{"compound": "orthorhombic ZrMoSi", "space_group": "Pnma, #62", "system": "(001) surface plane, terminated by Zr over Si", "method": "r2SCAN", "mean in-plane tensile surface stress [N/m]": 2.6}
{"compound": "Heusler LaAg2In", "system": "(100) surface plane, terminated by a half-occupied layer of Ag over LaIn", "method": "r2SCAN", "WF [eV]": 3.7}
{"compound": "Au2O3", "space_group": "Fdd2", "system": "(101) surface, ending in AuO over O, from the bulk band edges", "method": "r2SCAN", "EA [eV]": 5.0}
{"compound": "Ca0.754Sr0.246O", "space_group": "Fm-3m", "system": "random alloy", "method": "r2SCAN", "mean Ca–O NN distance [Å]": 2.43, "mean Sr–O NN distance [Å]": 2.51}
{"compound": "wurtzite zinc oxide", "space_group": "P63mc, #186", "system": "diffusion of the In_Zn-V_Zn complex, q = -1", "method": "HSE06", "2D migration barrier in the (0 0 1) plane [eV]": 1.22, "highest solute-jump saddle-point energy Esp [eV]": 0.75}
{"compound": "rhombohedral thallium bismuth telluride", "space_group": "R-3m, #166", "system": "tellurium antisite on the thallium site, in the growth limit that most favours this defect", "method": "r²SCAN+rVV10 with HSE06 band edges", "remark": "further charges may be stable", "midgap formation energy [eV]": 1.11}
{"compound": "cubic bismuth platinate", "space_group": "Fd-3m, #227", "system": "tin dopant on a bismuth site", "method": "HSE06", "remark": "further charges may be stable", "(+/0) donor level above the valence band [eV]": 1.72, "(+/0) donor level below the conduction band [eV]": 0.37}
{"compound": "SrIn0.75Y1.25O4", "space_group": "Pnma", "system": "random alloy", "method": "r2SCAN", "enthalpy of formation [eV atom⁻¹]": -3.1}
{"compound": "Ta2V0.5Mg0.5O6", "space_group": "P42/mnm, #136", "system": "disordered solid solution", "method": "r²SCAN+U", "enthalpy of formation [eV atom⁻¹]": -3.1}
{"compound": "Gd2Zn(SO4)2(TeO3)2", "space_group": "P-1", "system": "(011) surface, ending in O over half a plane of S2O2, O, O and Gd, from the bulk band edges", "method": "HSE06", "VBM depth below vacuum [eV]": 10.5}
{"compound": "tetragonal BaSr3Ti4O12", "space_group": "P4/mmm, #123", "system": "neutral titanium-site vacancy, Ti-rich environment, lattice site 2h, frac. coords 0.5 0.5 0.13", "method": "r2SCAN", "ΔEf [eV]": 13.6}
{"compound": "zinc-blende ZnS", "space_group": "F-43m, #216", "system": "complex of a sulfur-site vacancy and a chlorine dopant on a sulfur site", "method": "HSE06", "remark": "the host may rearrange around Cl_S–v_S(0); the host may rearrange around Cl_S–v_S(-1)", "(0/-) acceptor level above the valence band [eV]": 2.72, "(0/-) acceptor level below the conduction band [eV]": 0.65}
{"compound": "orthorhombic CH10AlFN2O6P2", "space_group": "Cmcm, #63", "system": "chlorine dopant on an oxygen site, Wyckoff position 8g (0.17, 0.61, 0.25)", "method": "DD-RSH-CAM", "(+/-) transition level above the valence band [eV]": 6.52, "(+/-) transition level below the conduction band [eV]": 3.59}
{"compound": "tetragonal Sr2Au3GaAl4", "space_group": "P-4m2, #115", "system": "(001) surface plane, terminated by Sr over Au", "method": "r2SCAN", "WF [eV]": 2.3}
{"compound": "orthorhombic Cu2ZrF8", "space_group": "I222, #23", "system": "(001) surface plane, terminated by 2 F over Cu and 2 F", "method": "r2SCAN", "calculated surface electronic gap [eV]": 2.09}
{"compound": "Ir3Si7", "space_group": "Im-3m", "system": "(211) surface, ending in 2 Si over Ir3Si3, from the bulk band edges", "method": "HSE06", "EA [eV]": 3.8}
{"compound": "tetragonal AgZn2AlS4", "space_group": "I-42m, #121", "system": "silicon dopant on an aluminum site", "method": "r²SCAN with HSE06 band edges", "N_unpaired (q = +1)": 0.00, "N_unpaired (q = 0)": 1, "N_unpaired (q = -1)": 0.00}
{"compound": "orthorhombic Ca2SiSe4", "space_group": "Pnma, #62", "system": "selenium-site vacancy, crystallographic site 8d, x/a = 0.17, y/b = 0.54, z/c = 0.26", "method": "r²SCAN+rVV10 with HSE06 band edges", "remark": "further charges may be stable", "(2+/+) double donor level above the valence band [eV]": 1.02, "(2+/+) double donor level below the conduction band [eV]": 2.43, "(+/0) donor level above the valence band [eV]": 1.30, "(+/0) donor level below the conduction band [eV]": 2.16}
{"compound": "orthorhombic SrZnSb2", "space_group": "Pnma, #62", "system": "(001) surface plane, terminated by SrZnSb2 over SrZnSb2", "method": "r²SCAN+rVV10", "mean in-plane tensile surface stress [N/m]": 0.5}
{"compound": "monoclinic barium orthogermanate", "space_group": "P21/c, #14", "system": "oxygen self-interstitial", "method": "r²SCAN with HSE06 band edges", "(-/2-) double acceptor level above the valence band [eV]": 2.68, "(-/2-) double acceptor level below the conduction band [eV]": 3.14}
{"compound": "beta-gallium oxide", "space_group": "C2/m, #12", "system": "complex of an indium dopant on a gallium site and a carbon dopant on an oxygen site", "method": "r2SCAN", "remark": "C_O–In_Ga(+4) may not be converged", "(4+/3+) transition level above the valence band [eV]": 1.13}
{"compound": "tetragonal Ba2CaO2F2", "space_group": "I4/mmm, #139", "system": "(103) surface plane, terminated by a half-occupied layer of O over F, from the bulk band edges", "method": "r2SCAN", "EA [eV]": 0.6}
{"compound": "monoclinic TiSn9O20", "space_group": "C2/m, #12", "system": "titanium antisite on the tin site, 4i site at (0.2, 0, 0.2), under the growth conditions most favorable for the defect", "method": "r²SCAN with HSE06 band edges", "formation energy E_f of the defect with charge 0 for a Fermi level at the top of the valence band [eV]": 0.24, "formation energy E_f of the defect with charge -1 for a Fermi level at the top of the valence band [eV]": 3.88}
{"compound": "rhombohedral Sr8AuN4", "space_group": "R-3m, #166", "system": "(0001) surface plane, terminated by a half-occupied layer of Au over 4 Sr", "method": "r²SCAN+rVV10", "surface energy [J/m2]": 0.6}